At the r2SCAN level, SrAl$_{2}$C$_{2}$ [P$\bar{3}$m1, No. 164] (at 300 K) shows an a-axis lattice thermal conductivity of a single 100 nm grain of 14 W m⁻¹ K⁻¹, a lattice thermal conductivity along the b axis within a single 100 nm grain of 14 W m⁻¹ K⁻¹ and an intragranular κ$_{lat}$ along the c axis (grain size 100 nm) of 4.9 W m⁻¹ K⁻¹.
At the r2SCAN level, ZnGeAsP [R3m] (at 600 K) (remark: metallic, and in good metals electrons carry most of the heat; the lattice part leaves out scattering by electrons, so may be too high) shows an a-axis lattice thermal conductivity of a single 100 nm grain of 6.7 W m⁻¹ K⁻¹, a lattice thermal conductivity along the b axis within a single 100 nm grain of 6.7 W m⁻¹ K⁻¹ and an intragranular κ$_{lat}$ along the c axis (grain size 100 nm) of 3.3 W m⁻¹ K⁻¹.
At the r2SCAN level, ordered AgIn$_{0.5}$Ga$_{0.5}$O$_{2}$ [P$\bar{3}$m1, No. 164] (at 600 K) shows an a-axis lattice thermal conductivity of a single 100 nm grain of 4.2 W m⁻¹ K⁻¹, a lattice thermal conductivity along the b axis within a single 100 nm grain of 4.2 W m⁻¹ K⁻¹ and an intragranular κ$_{lat}$ along the c axis (grain size 100 nm) of 5.2 W m⁻¹ K⁻¹.
At the r2SCAN level, hexagonal SmPO$_{4}$ (at 600 K) shows an a-axis lattice thermal conductivity of a single 100 nm grain of 1.6 W m⁻¹ K⁻¹, a lattice thermal conductivity along the b axis within a single 100 nm grain of 1.6 W m⁻¹ K⁻¹ and an intragranular κ$_{lat}$ along the c axis (grain size 100 nm) of 2.8 W m⁻¹ K⁻¹.
At the r²SCAN+rVV10 level, LiZnPSe4 [I-4] (at 600 K) shows an a-axis lattice thermal conductivity of a single 100 nm grain of 0.92 W m⁻¹ K⁻¹, a lattice thermal conductivity along the b axis within a single 100 nm grain of 0.92 W m⁻¹ K⁻¹ and an intragranular κ$_{lat}$ along the c axis (grain size 100 nm) of 1.1 W m⁻¹ K⁻¹.
At the r²SCAN+U level, wolframite-type MnMoO$_{4}$ [P2/c, No. 13] (at 300 K) shows an a-axis lattice thermal conductivity of a single 100 nm grain of 3.6 W m⁻¹ K⁻¹, a lattice thermal conductivity along the b axis within a single 100 nm grain of 2.2 W m⁻¹ K⁻¹ and an intragranular κ$_{lat}$ along the c axis (grain size 100 nm) of 5.9 W m⁻¹ K⁻¹.
At the r2SCAN level, LaGeBO$_{5}$ [P3$_{1}$, No. 144] (at 300 K) shows an a-axis lattice thermal conductivity of a single 100 nm grain of 1.8 W m⁻¹ K⁻¹, a lattice thermal conductivity along the b axis within a single 100 nm grain of 1.8 W m⁻¹ K⁻¹ and an intragranular κ$_{lat}$ along the c axis (grain size 100 nm) of 3.8 W m⁻¹ K⁻¹.
At the r²SCAN+rVV10 level, MgCd2Se2S [Cmc21] (at 300 K) shows an a-axis lattice thermal conductivity of a single 100 nm grain of 1.8 W m⁻¹ K⁻¹, a lattice thermal conductivity along the b axis within a single 100 nm grain of 2.0 W m⁻¹ K⁻¹ and an intragranular κ$_{lat}$ along the c axis (grain size 100 nm) of 2.2 W m⁻¹ K⁻¹.
According to r²SCAN+rVV10, GeSiSe$_{3}$ [P$\bar{3}$1m, No. 162] (at 600 K) (remark: metallic, and in good metals electrons carry most of the heat; the lattice part leaves out scattering by electrons, so may be too high) has an a-axis lattice thermal conductivity of a single 100 nm grain of 1.4 W m⁻¹ K⁻¹, a lattice thermal conductivity along the b axis within a single 100 nm grain of 1.4 W m⁻¹ K⁻¹ and an intragranular κ$_{lat}$ along the c axis (grain size 100 nm) of 0.42 W m⁻¹ K⁻¹.
At the r2SCAN level, Na5Dy4Si4O16F [I-4] (at 300 K) shows an a-axis lattice thermal conductivity of a single 100 nm grain of 1.3 W m⁻¹ K⁻¹, a lattice thermal conductivity along the b axis within a single 100 nm grain of 1.3 W m⁻¹ K⁻¹ and an intragranular κ$_{lat}$ along the c axis (grain size 100 nm) of 1.7 W m⁻¹ K⁻¹.
At the r²SCAN+rVV10 level, AgCd$_{2}$GaTe$_{4}$ [I$\bar{4}$2m, No. 121] (at 300 K) shows an a-axis lattice thermal conductivity of a single 100 nm grain of 1.2 W m⁻¹ K⁻¹, a lattice thermal conductivity along the b axis within a single 100 nm grain of 1.2 W m⁻¹ K⁻¹ and an intragranular κ$_{lat}$ along the c axis (grain size 100 nm) of 1.1 W m⁻¹ K⁻¹.
According to r2SCAN, InHfSbO$_{6}$ [P$\bar{3}$1c, No. 163] (at 300 K) has an a-axis lattice thermal conductivity of a single 100 nm grain of 5.5 W m⁻¹ K⁻¹, a lattice thermal conductivity along the b axis within a single 100 nm grain of 5.5 W m⁻¹ K⁻¹ and an intragranular κ$_{lat}$ along the c axis (grain size 100 nm) of 4.9 W m⁻¹ K⁻¹.
According to r2SCAN, BaCu(CO$_{3}$)F$_{2}$ [Pbcm, No. 57] (at 300 K) has an a-axis lattice thermal conductivity of a single 100 nm grain of 1.1 W m⁻¹ K⁻¹, a lattice thermal conductivity along the b axis within a single 100 nm grain of 1.5 W m⁻¹ K⁻¹ and an intragranular κ$_{lat}$ along the c axis (grain size 100 nm) of 1.3 W m⁻¹ K⁻¹.
At the r2SCAN level, CaRuO$_{4}$ [Pbcn, No. 60] (at 300 K) shows an a-axis lattice thermal conductivity of a single 100 nm grain of 2.1 W m⁻¹ K⁻¹, a lattice thermal conductivity along the b axis within a single 100 nm grain of 1.6 W m⁻¹ K⁻¹ and an intragranular κ$_{lat}$ along the c axis (grain size 100 nm) of 3.0 W m⁻¹ K⁻¹.
According to r²SCAN+rVV10, Sr$_{2}$CaSe$_{3}$ [Immm, No. 71] (at 300 K) has an a-axis lattice thermal conductivity of a single 100 nm grain of 6.1 W m⁻¹ K⁻¹, a lattice thermal conductivity along the b axis within a single 100 nm grain of 6.3 W m⁻¹ K⁻¹ and an intragranular κ$_{lat}$ along the c axis (grain size 100 nm) of 5.1 W m⁻¹ K⁻¹.
At the r2SCAN level, AuRhS$_{2}$ [R$\bar{3}$m, No. 166] (at 600 K) shows an a-axis lattice thermal conductivity of a single 100 nm grain of 8.1 W m⁻¹ K⁻¹, a lattice thermal conductivity along the b axis within a single 100 nm grain of 8.1 W m⁻¹ K⁻¹ and an intragranular κ$_{lat}$ along the c axis (grain size 100 nm) of 6.4 W m⁻¹ K⁻¹.
According to r2SCAN, TbCuS$_{2}$ [P2$_{1}$/c, No. 14] (at 300 K) has an a-axis lattice thermal conductivity of a single 100 nm grain of 1.2 W m⁻¹ K⁻¹, a lattice thermal conductivity along the b axis within a single 100 nm grain of 1.6 W m⁻¹ K⁻¹ and an intragranular κ$_{lat}$ along the c axis (grain size 100 nm) of 1.4 W m⁻¹ K⁻¹.
According to r²SCAN+rVV10, CsDyS2 [R-3m] (at 300 K) has an a-axis lattice thermal conductivity of a single 100 nm grain of 3.4 W m⁻¹ K⁻¹, a lattice thermal conductivity along the b axis within a single 100 nm grain of 3.4 W m⁻¹ K⁻¹ and an intragranular κ$_{lat}$ along the c axis (grain size 100 nm) of 1.8 W m⁻¹ K⁻¹.
At the r2SCAN level, CaRuO3 [Cmcm] (at 600 K) shows an a-axis lattice thermal conductivity of a single 100 nm grain of 10 W m⁻¹ K⁻¹, a lattice thermal conductivity along the b axis within a single 100 nm grain of 3.1 W m⁻¹ K⁻¹ and an intragranular κ$_{lat}$ along the c axis (grain size 100 nm) of 5.9 W m⁻¹ K⁻¹.
At the r²SCAN+rVV10 level, CuGaBrCl$_{3}$ [P1, No. 1] (at 300 K) shows an a-axis lattice thermal conductivity of a single 100 nm grain of 0.52 W m⁻¹ K⁻¹, a lattice thermal conductivity along the b axis within a single 100 nm grain of 0.52 W m⁻¹ K⁻¹ and an intragranular κ$_{lat}$ along the c axis (grain size 100 nm) of 0.78 W m⁻¹ K⁻¹.
At the r2SCAN level, ZnTi(BO$_{3}$)$_{2}$ [P2$_{1}$/c, No. 14] (at 600 K) shows an a-axis lattice thermal conductivity of a single 100 nm grain of 2.1 W m⁻¹ K⁻¹, a lattice thermal conductivity along the b axis within a single 100 nm grain of 1.7 W m⁻¹ K⁻¹ and an intragranular κ$_{lat}$ along the c axis (grain size 100 nm) of 2.2 W m⁻¹ K⁻¹.
According to r²SCAN+rVV10, HgLiO4P [P-42_1m] (at a temperature of 600 K) has an a-axis lattice thermal conductivity of a single 100 nm grain of 2.4 W m⁻¹ K⁻¹, a lattice thermal conductivity along the b axis within a single 100 nm grain of 2.4 W m⁻¹ K⁻¹ and an intragranular κ$_{lat}$ along the c axis (grain size 100 nm) of 0.83 W m⁻¹ K⁻¹.
According to r²SCAN+U, LaV(PO$_{4}$)$_{2}$ [C2, No. 5] (at 300 K) has an a-axis lattice thermal conductivity of a single 100 nm grain of 2.1 W m⁻¹ K⁻¹, a lattice thermal conductivity along the b axis within a single 100 nm grain of 3.1 W m⁻¹ K⁻¹ and an intragranular κ$_{lat}$ along the c axis (grain size 100 nm) of 1.8 W m⁻¹ K⁻¹.
According to r²SCAN+U, Ni$_{3}$Mo$_{2}$O$_{8}$(TeO$_{3}$) [C2/m, No. 12] (at 600 K) has an a-axis lattice thermal conductivity of a single 100 nm grain of 2.2 W m⁻¹ K⁻¹, a lattice thermal conductivity along the b axis within a single 100 nm grain of 2.3 W m⁻¹ K⁻¹ and an intragranular κ$_{lat}$ along the c axis (grain size 100 nm) of 1.7 W m⁻¹ K⁻¹.